rhombohedral LaSc<sub>3</sub>O<sub>6</sub> (R-3) / DFT (PBEsol) (remark: doubtful) / orientationally averaged effective hole mass (harmonic average): 2.095 m₀
hexagonal AuNiS<sub>2</sub> (P6<sub>3</sub>/mmc) / optPBE-vdW (remark: doubtful: it includes the strain energy of another functional's geometry) / relative total energy (C2/c phase taken as zero): -25.85 meV atom⁻¹